Rh2Cu2Zn3 (R-3m) by HSE06 hybrid DFT → DOS near E$_F$ (about ±0.2 eV) 0.317 states/eV per atom
Hf$_3$Zn$_2$(110) surface (No. 123), d$_{slab}$ = 9.1 Å by DFT (PBEsol) → DOS near E$_F$ (about ±0.2 eV) 0.987 states/eV per atom
TiVGe (I4/mmm), (001) surface, 13.8 Å film by DFT (PBEsol) → DOS near E$_F$ (about ±0.2 eV) 0.817 states/eV per atom
HfV2Ga4 (I4/mmm), (101) surface, 8.0 Å film by HSE06 hybrid DFT → DOS near E$_F$ (about ±0.2 eV) 0.491 states/eV per atom
Ca$_3$Mg$_2$Al$_7$, (100)-oriented slab, ~14 Å thick, indexed on the ordered crystal's axes, outermost Al replaced by Ga by HSE06 hybrid DFT (remark: doubtful: a label or description may not fit the structure that was computed) → DOS near E$_F$ (about ±0.2 eV) 0.362 states/eV per atom
Pd2CuIn (P3m1), (11-20) surface, 8.7 Å film by r2SCAN meta-GGA → DOS near E$_F$ (about ±0.2 eV) 0.408 states/eV per atom
SrCa5Mg4 (P4/mmm), (110) surface, 11.1 Å film by r2SCAN meta-GGA → DOS near E$_F$ (about ±0.2 eV) 1.008 states/eV per atom
LaAuGe, (11-20) film, about 9 Å thick (on the ordered crystal's own axes), with Cd for the outermost Au by DFT (PBEsol) → DOS near E$_F$ (about ±0.2 eV) 1.047 states/eV per atom
ScHfZn$_2$(110) surface (No. 225), d$_{slab}$ = 9.3 Å by LDA (VWN) → DOS near E$_F$ (about ±0.2 eV) 1.025 states/eV per atom
Ba5Sr2 (R-3m), (11-20) surface, 6.8 Å film by r2SCAN+D4 → DOS near E$_F$ (about ±0.2 eV) 1.305 states/eV per atom
PdNiIn2 (Fm-3m) by r2SCAN meta-GGA → DOS near E$_F$ (about ±0.2 eV) 0.377 states/eV per atom, Fermi velocity averaged over the Fermi surface 9.269 10⁵ m/s
TaMoN$_2$(11-20) surface (No. 164), d$_{slab}$ = 5.7 Å by DFT (PBEsol) → DOS near E$_F$ (about ±0.2 eV) 0.512 states/eV per atom